First-principles data

When Pt2Si (I4/mmm) is calculated with r2SCAN + Boltzmann transport with electron-phonon scattering (remark: this method missed its lab check), the phonon-limited resistivity at 295 K (along a) is 4.60 μΩ cm, the phonon-limited resistivity at 295 K (along c) is 3.39 μΩ cm, the phonon-limited resistivity at 295 K (from the conductivity's mean over directions) is 4.11 μΩ cm and the electron mean free path at 295 K, as ρλ over the phonon-limited resistivity is 31.0 nm.

We ran r²SCAN on polar orthorhombic (Pca21) HfO2 with Y on 12.5% of the cation sites and compensating vacancies on 3.12% of the O sites, with the dopants filling adjacent cation planes in turn, normal to the polar phase's a axis (stress-free, Hf28Y4O62 cell, single domain, axis 1 the long one and 3 along the polarization as counted from fluorite) (remark: not checked against measurements) and found that its elastic constant C44 is 76 GPa, its elastic constant C55 is 71 GPa and its elastic constant C66 is 100 GPa.

When wurtzite LiI, 180° domain wall, (21-30) wall plane (stepped IDB* (a kink each 2½ cells), propagating through movement of those kinks, under +3% c-plane biaxial strain) is calculated with PBEsol (remark: not checked against measurements), the wall energy is 17.9 mJ/m², the barrier for the whole wall to move one step is 13.2 mJ/m² and the change in polarization across the wall is 39.3 μC/cm².

We ran PBEsol ΔSCF on r2SCAN+rVV10 geometries on a C atom (bonded to H and 2 C; one of 5 alike) of intact adsorbed PhSH on clean (100) surface of TiN (coverage = 0.86/nm2) (remark: its lab check passed, but had no case like this) and found that its core-level C 1s binding energy (from the Fermi level, calibrated to one measured line) is 285.04 eV.

When the gas-phase dissociative electron attachment e⁻ + TaCl4(NH2) → TaCl3(NH2) + Cl⁻ is calculated with ωB97M-V//ωB97X-D3(BJ) (remark: not checked against measurements), the thermochemical threshold energy at 0 K is 0.25 eV.

We ran transition-state theory on r2SCAN+rVV10 on the reaction [C2H5O]* + Hf(NMe2)4 → NMe2* + [C2H5O]Hf(NMe2)3 (Hf(NMe2)4 = tetrakis(dimethylamido)hafnium) at a full inhibitor layer of ethanol (bound by EtOH + OH* → C2H5O* + H2O; 5.4 per nm²) on amorphous Al2O3 with 7.2 OH per nm² (1.11 nm² cell, gas at 10 Pa) (remark: not checked against measurements; in the adsorbed product the ligand only bridges to the surface; one patch of a glass that a learned potential made; the separated products may be too high; the slab has a lower form; with estimated vibrations) and found that its Arrhenius activation energy of desorption of the gaseous product (250 °C) is 1.04 eV, its log10 of the prefactor of desorption of the gaseous product in s⁻¹ (250 °C) is 21.4 and its log10 of the rate constant of desorption of the gaseous product in s⁻¹ (250 °C) is 11.4.

When one He atom in amorphous sp²-bonded BN (at one cell's lowest site, centred 3 Å from the nearest atom of the undisturbed glass, closest contact He to B 3.00 Å, at rest) is calculated with r2SCAN+rVV10 (remark: the glass is a bond-switching model), the Bader charge of He is -0.01 e, the largest displacement of an atom of the glass is 0.00 Å and the strain energy of the glass is 0.00 eV.

When Cu on Ti's site in amorphous TiSi (mean over sites) is calculated with PBEsol on r2SCAN geometries (remark: not checked against measurements; a learned potential made the glass), the substitution energy (against bulk Cu and bulk Ti) is 1.49 eV.

We ran transition-state theory on rev-vdW-DF2//r2SCAN+rVV10 (no better than guessing on published processes) on the initial uptake of bis(2,4-dimethylpentadienyl)ruthenium after the inhibitor acetic acid (100 Pa; a full layer wherever it stays) on bare Ru(0001) surface relative to amorphous SiO2 with 4.1 OH nm⁻² (10 Pa precursor partial pressure) (remark: this method missed its lab check on sticking probabilities; first steps on ideal surfaces, not a film's selectivity; one patch of a glass that a learned potential made; the slab has a lower form; this approach missed its lab check on selectivity; uptake on Ru(0001) is rough; uptake on SiO2 is rough) and found that its log10 of the uptake rate on Ru(0001) over that on SiO2 (150 °C) is -38.1.

We ran r2SCAN+rVV10 on SiCl4 on the α-cristobalite SiO2(101) facet with 4.9 Si–H bonds per nm² (undissociated, 0.61 molecules/nm²) and found that its deformation energy of the surface is 0.00 eV, its deformation energy of the adsorbate is 0.00 eV, its interaction energy of the deformed adsorbate and surface is -0.32 eV, its nonlocal dispersion term of the adsorption energy is -0.23 eV, its zero-point energy change on adsorption is 0.01 eV and its highest harmonic wavenumber of the adsorbate is 611 cm-1.

When scission of surface-bound CF3C(O)CC(CF3)O into surface-bound CC(CF3)O and CF3CO on Rh(111) is calculated with harmonic transition-state theory on RPBE//rev-vdW-DF2, the log10 of the forward rate constant in s⁻¹ (200 °C) is 4.2, the log10 of the forward rate constant in s⁻¹ (300 °C) is 5.6, the log10 of the forward rate constant in s⁻¹ (400 °C) is 6.7 and the log10 of the backward rate constant in s⁻¹ (300 °C, per site at unit coverages) is 3.7.

When a La(Si) center in 3C-SiC (F-43m, #216) (1 × 10²⁰ cm⁻³ neutral defects, each with 1 unpaired spin) is calculated with r2SCAN + T-matrix and Boltzmann transport (remark: this method missed its lab check; leaves out scattering by the defect's spin or reorientation), the mean phonon-defect scattering rate (2 THz) is 28 ns⁻¹, the mean phonon-defect scattering rate (3 THz) is 110 ns⁻¹, the mean phonon-defect scattering rate (4 THz) is 170 ns⁻¹, the mean phonon-defect scattering rate (6 THz) is 65 ns⁻¹, the mean phonon-defect scattering rate (8 THz) is 110 ns⁻¹ and the mean phonon-defect scattering rate (12 THz) is 88 ns⁻¹.